Calculated properties

[r2SCAN+rVV10] bare Ru(0001), reaction HfCp(NMe2)3 → C11H22HfN3* + H* (by C-H scission; HfCp(NMe2)3 = (cyclopentadienyl)tris(dimethylamido)hafnium) at a full inhibitor layer of benzenethiol (bound by PhSH → C6H5* + S* + ½ H2; 1.9 per nm²), 1.57 nm² cell (remark: the inhibitors move aside, over an unknown barrier): atoms-in-molecules (AIM) charge of the reacting C atom at the transition state = 0.33 e, atoms-in-molecules (AIM) charge of the reacting H atom at the transition state = -0.12 e